First-principles data

At the r2SCAN level, ZnGa2S4 (P-42m) shows a modulus of rigidity of 35 GPa and a modulus of elasticity in tension of 87 GPa.

According to r2SCAN, NbFeSb (F-43m) has a modulus of rigidity of 89 GPa and a modulus of elasticity in tension of 229 GPa.

According to r2SCAN, Ti6CN (P-31c) has a modulus of rigidity of 50 GPa and a modulus of elasticity in tension of 136 GPa.

At the r2SCAN+rVV10 level, RaSbO2I (Cmcm) shows a modulus of rigidity of 16 GPa and a modulus of elasticity in tension of 43 GPa.

According to r2SCAN, Li2WO4(IV) has a modulus of rigidity of 31 GPa and a modulus of elasticity in tension of 82 GPa.

At the r2SCAN level, ZnO shows a modulus of rigidity of 42 GPa and a modulus of elasticity in tension of 115 GPa. Experiment gives ZnO (P63mc) a shear modulus of 46.3 GPa (zincite, single crystal, 298 K, constant electric field) and a Young's modulus of 124 GPa (wurtzite).

At the r2SCAN+rVV10 level, BaCa2As2 (P-3m1) shows a modulus of rigidity of 23 GPa and a modulus of elasticity in tension of 58 GPa.

According to r2SCAN, Y5Mo2O12 (C2/m) has a modulus of rigidity of 78 GPa and a modulus of elasticity in tension of 203 GPa.

At the r2SCAN level, PbTh2N2 (I4/mmm) shows a modulus of rigidity of 34 GPa and a modulus of elasticity in tension of 84 GPa.

According to r2SCAN, Li4BeF6 (P-1) has a modulus of rigidity of 17 GPa and a modulus of elasticity in tension of 44 GPa.

At the r2SCAN+rVV10 level, NaSrAsS4 (Ama2) shows a modulus of rigidity of 17 GPa and a modulus of elasticity in tension of 44 GPa.

At the r2SCAN level, TaGe (P213) shows a modulus of rigidity of 99 GPa and a modulus of elasticity in tension of 253 GPa.